First-principles data

| formula | space group | case | method | remark | result |
|---|---|---|---|---|---|
| magnesium oxide MgO | - | vacancy–boron complex (Vac$_\text{Mg}$–B$_\text{Mg}$), charge -1, atom: O with 1 B at 1.46 Å and 4 Mg at 2.11 to 2.27 Å, 1.5 Å from the defect | HSE06 ΔSCF on r²SCAN geometries | such values missed their lab check | O 1s BE shift vs. pristine crystal 1.26 eV |
| α-cristobalite SiO2(101) with 4.9 single silanols per nm² | - | reaction O-Mg(C5H5)* + N2H4 → O-Mg(NHNH2)* + CpH (co-reactant's ligand exchange; following O-H* + MgCp2 → O-Mg(C5H5)* + CpH; the grafted Mg is bonded to one O and one OH of the surface), 1.63 nm² cell | rev-vdW-DF2//r²SCAN+rVV10 | not checked against measurements; other bonds change too | E$_{rxn}$ (non-interacting reactants to non-interacting products) 0.09 eV; relative energy of the adsorbed product state before desorption (separated reactants = 0) -0.60 eV; desorption energy of the gaseous byproduct 0.69 eV |
| silicon dangling bond back-bonded to three silicon atoms near the interface of HfO$_{2}$ with Si(001) | - | 0.7 Å into the Si from interface 2, the lower (001) face of Si against HfO2, total charge 0, reaction: among the atoms of Si-H + HCl, a step that breaks Si-H, O-H and Hf-Cl and forms Si-Cl, Hf-Cl, Hf-H and H-H | DFT (r2SCAN) | one path at one site in one model; a more direct path may be much lower; only H's modes are counted; not checked against measurements | vibrational zero-point term in the forward activation barrier for ¹H -0.147 eV; zero-point energy correction to the forward activation energy, with deuterium -0.104 eV; zero-point contribution to the barrier of the back reaction with hydrogen -0.117 eV; zero-point contribution to the barrier of the back reaction with deuterium -0.083 eV; zero-point energy contribution to ΔE of reaction, with hydrogen -0.030 eV; reaction-energy shift from zero-point motion for ²H -0.021 eV |
| h-BN | P63/mmc | O on N's site next to interstitial H, at the measured lattice, charge +1, spin 1/2, about Cs symmetry, nucleus: N with 3 B at 1.46 Å, 1.81 Å from the atom with the most spin | PBEsol on HSE06 geometries | - | ¹⁴N Fermi contact hyperfine constant 17.0 MHz; dipolar hyperfine coupling T of ¹⁴N (A∥ = A$_{iso}$ + 2T) 7.89 MHz; C$_{Q}$(¹⁴N) 1.03 MHz; net unpaired spin inside the atomic Voronoi polyhedron 0.146 electrons |
| amorphous In-Ga-Zn oxide (In:Ga:Zn = 2:1:3) | - | In atom (bonded to 5 O and 1 H; to 6 O without the defect; 1.96 Å from the defect) at an O vacancy holding two H (charge 0; as two H on metals; the missing O was bonded to 3 In and 1 Zn; nearest metals In at 2.0 Å, In at 2.1 Å, Zn at 2.5 Å, In at 2.6 Å and Zn at 3.2 Å) | DFT (r2SCAN) | not checked against measurements; a learned potential made the glass; with the core hole its sign may differ | ΔE$_{B}$(In 1s, initial state) with respect to the pristine-film In average 0.33 eV; defect-induced initial-state shift in the In 1s binding energy of the same atom 0.21 eV |
| diamond cubic Si | Fd-3m | Cl on Si's site, charge +2, 1 unpaired electron, no free-carrier scattering | r²SCAN + T-matrix and Boltzmann transport | this method missed its lab check on dopants that give free carriers; leaves out scattering by the defect's spin or reorientation; rough, as an atom is too loosely held to be harmonic; its structure depends on the supercell's size | k$_{L}$ (300 K, defect conc. 1e17 cm⁻³) 162 W/(m·K); lattice thermal conductivity κ$_{L}$ (300 K, 1e18 defects/cm³) 152 W/(m·K); phonon contribution to the thermal conductivity at 300 K with 1 × 10¹⁹ defects per cm³ 111 W/(m·K); phonon thermal conductivity at 300 K and a defect density of 1 × 10²⁰ cm⁻³ 44.8 W/(m·K) |
| polar orthorhombic HfO$_{2}$ | Pca2$_{1}$, No. 29 | zirconium–titanium complex (Zr$_\text{Hf}$–Ti$_\text{Hf}$), charge -1, spin 1/2, about C1 symmetry, nucleus: Hf with 7 O at 2.05 to 2.26 Å, 3.54 Å from the atom with the most spin | PBEsol on HSE06 geometries | the electron may be partly the host's own | net unpaired spin inside the atomic Voronoi polyhedron 0.001 electrons |
| lone Pd atom adsorbed on H-covered Ge(100)-2×1 (two H per dimer, one on each Ge atom) | - | - | HSE06+D3(BJ)//r²SCAN+rVV10 | the same calculation in r2SCAN+rVV10 missed its lab check on metal adatoms; the adatom is metastable, as it's lower once it enters or rearranges the surface | adsorption energy referenced to the isolated gas-phase atom (negative if bound) -2.985 eV |
| gas-phase ligand exchange Ru(acac)2(CO)2 + AlCl3 → Ru(acac)Cl(CO)2 + Al(acac)Cl2 | - | acac: acetylacetonate | PW6B95-D3(BJ)//ωB97X-D3(BJ) | not checked against measurements | H(products) − H(reactants) at 298 K -79.0 kJ/mol |
| 4H-SiC | P63mc | Be on C's site, 4H polytype, charge +3, spin 1/2, on the quasi-cubic site of C, about C1 symmetry, nucleus: C with 4 Si at 1.85 to 1.89 Å, 1.85 Å from the atom with the most spin | DD-PBE0 on HSE06 geometries | - | carbon-13 contact hyperfine coupling 18.1 MHz; ¹³C anisotropic hyperfine parameter b (A∥ = a + 2b) 4.04 MHz; net unpaired spin inside the atomic Voronoi polyhedron 0.042 electrons |
| Co | P6$_{3}$/mmc, No. 194 | under equibiaxial tensile strain in the (10$\bar{1}$0) plane, relaxed along the normal | DFT-PBEsol | past the first instability in PBEsol | effective elastic constant of the slowest sound wave at a biaxial strain of 8% 14.6 GPa; effective elastic constant of the slowest sound wave at a biaxial strain of 10% -10.8 GPa |
| Ni solute at the Σ5(001) twist GB in bcc Mo | - | solute in place of Mo, solute density per area 2.01 nm⁻² | r²SCAN + Landauer transport | this method missed its lab check on pure metals' clean boundaries; may not be converged | change in specific resistance relative to the clean grain boundary -0.080 fΩ m²; ASR (area-specific resistance) 1.04 fΩ m²; average reflection probability R 56.2 %; Landauer G/A 0.5411 ×10¹⁵ S/m² |
| θ-Al2O3 | C2/m | N on O's site next to interstitial H, charge -1, spin 1/2, on the O site with 3 Al at a mean 1.83 Å, about Cs symmetry, nucleus: Al with 6 O at 1.78 to 2.03 Å, 4.69 Å from the atom with the most spin | hybrid DFT (HSE06) | this charge is never the stable one | e²qQ/h of ²⁷Al -8.77 MHz; quadrupolar asymmetry parameter η$_{Q}$ 0.49; net unpaired spin inside the atomic Voronoi polyhedron 0.013 electrons; s-projected spin magnetization within the atom's PAW sphere 0.008 electrons; N$_{p}$↑ − N$_{p}$↓ in the atom's PAW sphere 0.005 electrons; d-orbital spin population in the atom's PAW sphere 0.001 electrons |
| a-InGaZnO$_{4}$ terminated by OH at an areal density of 6.9 nm⁻² | - | band of the wag of SiH2 bonded to two O (mixed with the antisymmetric Si-O stretch of O bonded to Ga and Si; one mode per cell) at the reacting site after the step O-H* + O-SiH3* → (O)2SiH2* + H2 (earlier: SiH3(NiPr2) binds at O-H and loses NiPr2 as HNiPr2), supercell cross-section 1.2 nm² | rev-vdW-DF2 | such values missed their lab check in r2SCAN+rVV10; one small patch, and a learned potential made the glass; the product may have lower forms | ν̃_harm 899 cm-1 |
| clean GaAs (110) facet | - | reaction PH2C(CH3)3(g) → PHC(CH3)3* + H* (dissociative adsorption; PHC(CH3)3 goes to the Ga atom and H to the As atom) at two bonded surface atoms (bare Ga and bare As), periodic surface cell, 1.35 nm² | r²SCAN+rVV10 | this method missed its lab check on barriers | activation energy with respect to the adsorbed reactant 1.48 eV; transition-state energy relative to the separated reactants 0.25 eV; activation energy for the back reaction 0.87 eV |
| bare hexagonal La2O3(0001) | - | ordered monolayer of the sulfonic acid C8H18O3S (R-SO3H → RSO3* + H*, R = octyl, H* on a surface anion), 4.99 molecules per nm², 2 per cell | rev-vdW-DF2 | includes a rearrangement of the surface | number of gauche dihedrals in the tail chains 0 per cell; average number of bonds between adsorbate and surface, N$_{b}$ 4.5 per molecule; bond length ⟨r(O_mol–La_surf)⟩ 2.81 Å |
| an O vacancy with added F near the interface of Al2O3 on Ga-terminated GaAs(001) | - | 0.1 Å into the amorphous Al2O3 from interface 1, the upper cation-terminated (001) face of GaAs against Al2O3 | hybrid DFT (HSE06) | one site in one model | M$_{tot}$ (spin) for charge state -1 0.00 μB; length of the shortest bond formed by the F atom, with Al, charge state -1 1.729 Å; IAO charge of the F atom, charge state -1 -0.50 e |
| Ru(C$_{3}$H$_{9}$O$_{3}$P)$_{4}$H$_{2}$(cr) (SMILES code COP(OC)OC for C$_{3}$H$_{9}$O$_{3}$P) | - | molecular crystal, space group P$\bar{1}$, Z = 6 in the primitive cell | rev-vdW-DF2 | this method missed its lab check on differences between like compounds; this functional's sublimation energies depend on the pseudopotentials | magnitude of the static lattice energy (vibrations neglected) 157.1 kJ/mol; ΔH$_{sub}$(298 K) estimated as ΔE$_{static}$ − 2RT 152.2 kJ/mol; energy required to separate the crystal into isolated molecules frozen at their crystal geometry 170.3 kJ/mol; energy change on relaxing an isolated molecule from its crystal geometry -13.1 kJ/mol |
| In-Ga-Zn oxide (amorphous, 1:4:1 metal atomic ratio) | - | In atom (bonded to 5 O; 3.77 Å from the defect) at interstitial H (charge -1; as H on metal; nearest metals Ga at 1.6 Å, Ga at 1.6 Å, Ga at 2.5 Å, Ga at 3.1 Å and Ga at 3.3 Å) | DFT (r2SCAN) | not checked against measurements; a learned potential made the glass; usually not the lowest form at this charge; includes a lasting rearrangement of the glass; without the cell's charged background, about 0.2 eV higher per unit of positive charge; with the core hole its sign may differ | ΔE$_{B}$(In 1s, initial state) with respect to the pristine-film In average -0.40 eV; defect-induced initial-state shift in the In 1s binding energy of the same atom -0.07 eV |
| SiH(NMe2)3 adsorbed on bare GaN(10-10) | - | molecularly adsorbed at 1.01 per nm² | RPBE-D3//r²SCAN+rVV10 | not checked against measurements; at best metastable, as a reacted form is lower in r2SCAN+rVV10 | adsorption energy (negative if bound) -1.80 eV |
| (001)-oriented tetragonal BaTiO$_{3}$ film (P4mm) sandwiched between shorted oxygen-terminated IrO$_{2}$(110) electrodes | - | 11 cation planes thick, ending in BaO, rutile IrO2 strained to fit the film, single domain, polarity named as it started, planes counted from the interface that the polarization points away from | r²SCAN+rVV10 | not checked against measurements; the film didn't stay uniform, so its phase and any polarization are only the starting ones; an interface reacted | DOS at the Fermi level in cation layer 1 0.028 per eV per cation; DOS at the Fermi level in cation layer 2 0.0027 per eV per cation; DOS at the Fermi level in cation layer 3 0.00016 per eV per cation; DOS at the Fermi level in cation layer 4 8.5e-05 per eV per cation; DOS at the Fermi level in cation layer 5 2.8e-06 per eV per cation; DOS at the Fermi level in cation layer 6 1.6e-05 per eV per cation |
| β-Ga$_{2}$O$_{3}$ | C2/m, No. 12 | sulfur–magnesium complex (S$_\text{O}$–Mg$_\text{Ga}$), charge 0, spin 1/2, on the O site with 3 Ga at a mean 1.91 Å and the Ga site with 6 O at a mean 2.00 Å, about C1 symmetry, nucleus: Ga with 4 O at 1.82 to 1.88 Å, 2.89 Å from the atom with the most spin | hybrid DFT (HSE06) | this charge is never the stable one | C$_{Q}$(⁶⁹Ga) 17.2 MHz; quadrupolar asymmetry parameter η$_{Q}$ 0.61; net unpaired spin inside the atomic Voronoi polyhedron -0.004 electrons; s-projected spin magnetization within the atom's PAW sphere -0.002 electrons; N$_{p}$↑ − N$_{p}$↓ in the atom's PAW sphere -0.004 electrons; d-orbital spin population in the atom's PAW sphere -0.001 electrons |
| surface step Ir(CH$_{2}$CHCH$_{2}$)$_{3}$* + O* → Ir(CH$_{2}$CHCH$_{2}$)$_{2}$(CH$_{2}$CHCH)* + OH* on an Ir(111) slab carrying 5.0 preadsorbed O atoms per nm² | - | cell cross-section 1.61 nm^2 | r²SCAN+rVV10//rev-vdW-DF2 | the same calculation in rev-vdW-DF2 missed its lab check on clean surfaces' barriers; the barrier may be too high, as the path starts above the reactants' lowest state | ΔE‡ from the separately adsorbed reactants 1.33 eV |
| wurtzite AlN | P63mc | Hf on Al's site next to a vacancy of N, charge -1, spin 1/2, about C1 symmetry, nucleus: Al with 3 N at 1.93 to 1.95 Å, 2.83 Å from the atom with the most spin | r²SCAN on HSE06 geometries | - | e²qQ/h of ²⁷Al -5.17 MHz; net unpaired spin inside the atomic Voronoi polyhedron 0.166 electrons |
| gas-phase MeCp protonolysis Rh(MeCp)(1,3-cyclohexadiene) + PH$_{3}$ → Rh(PH$_{2}$)(1,3-cyclohexadiene) + MeCpH | - | MeCpH: 1-methylcyclopentadiene, chd: 1,3-cyclohexadiene | transition-state theory with Eckart tunneling on PW6B95-D3(BJ)//ωB97X-D3(BJ) | the same calculation in ωB97M-V missed its lab check on rates | log10 of the high-pressure-limit rate constant (cm³ molecule⁻¹ s⁻¹) at 100 °C -31.6; log10 of the high-pressure-limit rate constant (cm³ molecule⁻¹ s⁻¹) at 200 °C -27.7; log10 of the high-pressure-limit rate constant (cm³ molecule⁻¹ s⁻¹) at 300 °C -25.2; log10 of the high-pressure-limit rate constant (cm³ molecule⁻¹ s⁻¹) at 400 °C -23.4 |
| Zn solute atom in the Σ9 (221)/[1$\bar{1}$0] symmetric tilt GB of face-centred cubic Rh | - | solute coverage of one atom per 0.87 nm² | RPBE | the same calculation in r2SCAN missed its lab check | energy change on moving the solute from a substitutional site in bulk Rh to the most stable segregation site -0.11 eV |
| rutile SnO$_{2}$ | - | niobium–indium complex (Nb$_\text{Sn}$–In$_\text{Sn}$), lowest-energy configuration for each charge state | HSEsol | the supercell may bias an open shell's anisotropy; not checked against measurements | slope of defect formation energy vs. (001) biaxial tensile strain, charge state +1, Fermi level at VBM -51 meV/%; dE^f/dε under [100] uniaxial tension, charge state +1, E$_{F}$ = E$_{V}$ -10 meV/% |
| ruthenium interstitial in amorphous Ge$_{2}$As$_{3}$Se$_{5}$ | - | defect charge +4, E$_{F}$ at mid-gap, mean over cells (lowest-energy site in each) | DFT (r2SCAN) | not checked against measurements; a learned potential made the glass; charge or spin leaves the guest in some cells; the guest binds to a flaw of the glass in some cells | insertion energy relative to bulk Ru 3.47 eV; solution energy relative to a free Ru atom -2.80 eV |
| tantalum nitride TaN | P$\bar{6}$m2, No. 187 | antimony substituting for nitrogen, rich limits from the elemental reference phases or the onset of spontaneous vacancy formation, neglecting secondary compound phases | DFT (r2SCAN) | not checked against measurements | dissolution energy of Sb from bulk Sb (Ta-rich) 8.72 eV; dissolution energy of Sb from bulk Sb (N-rich) 11.37 eV |
| reaction Ru(C2H5)Cp(CO)2* → RuCp(CO)2* + C2H5* on Ru(0001) precovered with 5.0 C2H5 per nm² | - | cell cross-section 1.59 nm^2 | harmonic transition-state theory on r²SCAN+rVV10//rev-vdW-DF2 | the same calculation in rev-vdW-DF2 missed its lab check on clean surfaces' barriers; the layer rearranges into a higher form than its reference, and a lower one may exist; the search may have missed a lower arrangement of the layer; any barrier to entering the layer is left out; may be too fast, as any rise to the separated fragments isn't counted | log10 γ (reaction probability per gas-phase collision with the surface, no blocking by the layer, 300 °C) -0.1 |
| reaction SiH4* + Cl* → SiH3* + HCl* on Ni-terminated δ-Ni2Si(100) (axes b < a < c) precovered with 5.7 Cl per nm² | - | cell cross-section 1.05 nm^2 | harmonic transition-state theory on RPBE//rev-vdW-DF2 | the barrier may be too high, as the path starts above the reactants' lowest state | log10 of the site-normalized forward rate constant in s⁻¹ at unit coverages, 200 °C -2.4; log10 of the site-normalized forward rate constant in s⁻¹ at unit coverages, 300 °C 0.4; log10 of the site-normalized forward rate constant in s⁻¹ at unit coverages, 400 °C 2.4 |
| pristine (0001) facet of β-phase Si$_{3}$N$_{4}$ | - | surface Si atom (bonded to 3 N, and to N of the adsorbate; 0.2 Å below the adsorbate-free surface's top heavy atom; Si-N 1.73 to 1.76 Å, Si-adsorbate N 1.85 Å) beside intact adsorbed Ta(NMe2)5, surface concentration Γ = 0.67 nm⁻² | PBEsol ΔSCF on r²SCAN+rVV10 geometries | its lab check passed, but had no case like this; the surface is metastable, as it has a lower form; at best metastable, as a reacted form is lower | Si 2p3/2 core-level binding energy (CLBE, from the surface's pre-adsorption vacuum level, aligned to one measured peak) 107.29 eV; ΔBE(Si 2p3/2) vs. the substrate peak 0.56 eV |